formula; space group; system; method; remark; energy of substitution [eV]
AlIn2Sc5; Fmmm; Zn substitutional on Al (ZnAl), on 1 of 4 sublattice sites; r2SCAN+D3(BJ)+SOC; doubtful: it includes the strain energy of another functional's geometry; 0.6
ordered CdSe0.5Te0.5; Cm; Al substitutional on Cd (AlCd) (site 3 of 4), on 1 of 16 sublattice sites; PET-OMat-S (machine-learned potential); -; 0.2